PBE gives tetragonal Zn₅S₄Se [I-4m2, No. 119] (remark: doubtful: it includes the strain energy of another functional's geometry) a formation energy from the elements of -0.78 eV atom⁻¹.
MACE-MPA-0 (machine-learned potential) gives orthorhombic WPN₃ [Amm2, No. 38] a formation energy from the elements of -0.20 eV atom⁻¹.
r2SCAN+rVV10 gives 1T-tantalum(IV) telluride [P-3m1, No. 164] (remark: doubtful: it includes the strain energy of another functional's geometry) a formation energy from the elements of -0.36 eV atom⁻¹.
PBE+U gives monoclinic KFeZr₂F₁₁ [C2/m, No. 12] a formation energy from the elements of -3.70 eV atom⁻¹.